Ag2ZrCl6 [P-31m]
functional: r2SCAN+rVV10
density: 4.02 g/cm³
cohesive energy: 3.75 eV/atom

Sr center in 10-nm-thick Ga18In18N36
functional: VASP (PBE+U)
level above the valence edge: 0.7751 eV
barrier to electron capture: 0.103 eV
log10 of the SRH lifetime: -8.89 s
internal quantum efficiency at 1000 A/cm²: 7.46 %

BiRhO3 [R-3]
functional: r2SCAN
net moment: 0.00 μB/atom

Ti7N8 [Cmmm]
functional: r2SCAN
energy of formation: -1.82 eV/atom

Zn2ThSi4O12 [P4/nbm]
functional: NEVPT2
energy of Ni²⁺'s ³T2 band: 0.75 eV
energy of Ni²⁺'s ³T1(F) band: 1.38 eV
energy of Ni²⁺'s ³T1(P) band: 3.09 eV

ZnSc2O4 [Fd-3m]
functional: r2SCAN, of the electrons alone, at long wavelengths
refractive index: 2.038
birefringence: 0.000

PbHfF8 [I-4m2]
functional: HSE06
calculated least direct gap: 4.47 eV

high-temperature LaBO3, (100) surface plane
functional: r2SCAN+rVV10
surface energy: 0.94 J/m2

Mn4Cu3As4 [I-42m], (101) surface plane
functional: learned potential, on a structure that it relaxed and DFT didn't
adsorption energy of H by a learned potential, which relaxed the structure: -0.34 eV
adsorption energy of CH3 by a learned potential, which relaxed the structure: 0.75 eV
adsorption energy of H less that of CH3 by a learned potential, which relaxed the structure: -1.08 eV

Cu2O:Na ([Na] = 10^18.5 cm⁻³, growth temperature 900 °C, anion share 1)
functional: our DFT code (r2SCAN)
acceptor level: 0.145 eV
log10 of the compensating charge per cm³: 16.23

CsSrRh4Ge4 [P4/mmm]
functional: r2SCAN
density: 6.92 g/cm³
cohesive energy: 4.65 eV/atom
states at Fermi level: 0.294 per eV per atom

SnO:In ([In] = 10^17.65 cm⁻³, growth temperature 475 °C, anion share 1)
functional: VASP (PBEsol with hybrid band edges)
log10 of the holes per cm³: 17.60
acceptor level: 0.0833 eV
supersaturation: -0.265 eV

SiC: 4H-SiC with 1 C, 2 N and 1 P added, and 3 Si removed, structure fa2999
functional: our DFT code (PBEsol)
energy from the start: -13.69 eV

Na2TiCl6 [P-31m]
functional: HSE06
calculated band gap: 3.36 eV

Ba5Pd4As4 [Immm]
functional: PBEsol
density: 6.73 g/cm³
states at Fermi level: 0.28 per eV per atom

Mg2Hf3 [P-3m1], face: (0 0 1)
functional: r2SCAN, with faces that PET-OMat relaxed and DFT didn't
formation energy of a 5 nm particle, from slabs that a learned potential alone relaxed: 0.255 eV per atom

β-AuSe [C2/m]
functional: r2SCAN+rVV10
net moment: 0.00 μB/atom

NdNi4In [F-43m]
functional: r2SCAN
volume: 14.8 Å³/atom

Sn-doped Al38Ga8In2N48 under +2% strain
functional: VASP (PBEsol, Makov-Payne)
(+/−) depth: -0.0808 eV
correlation energy U: 0.258 eV
optical ionisation energy: 0.998 eV

Li2PbZnO4 [Pmn21]
functional: HSE06
calculated least direct gap: 2.36 eV

BaGa [Cmcm]
functional: PBE
net moment: 0.00 μB/atom

La3Bi [Pm-3m], (111) surface plane
functional: PBE
surface energy: 0.68 J/m2

Ni2Pd2Bi3Sb [Pmm2]
functional: r2SCAN
volume: 20.5 Å³/atom

Sm4N2Se3 [C2/m]
functional: HSE06
remark: 4f levels left out
calculated least direct gap: 2.13 eV

Li7BiO2 [Fd-3m]
functional: r2SCAN
volume: 12.2 Å³/atom

InSnF3 [R-3]
functional: HSE06
calculated band gap: 3.31 eV

ThGeS [P4/nmm], (001) surface plane
functional: r2SCAN
surface energy: 0.52 J/m2

RaBaPd2P2 [P21]
functional: r2SCAN
energy of formation: -1.04 eV/atom

Li2MgIr [F-43m], (110) surface plane
functional: r2SCAN
surface energy: 1.08 J/m2

Fe Σ5(210) GB + S + Y
functional: VASP (PBEsol)
boundary energy: -1.85 J/m²
segregation energy: -2.00 eV per solute
boundary expansion: 1.91 Å

Ca2Pd2Cd [Immm], (011) surface
functional: r2SCAN
work function: 3.43 eV

2H-CuAlO2 [P63/mmc]
functional: HSE06
calculated band gap: 3.50 eV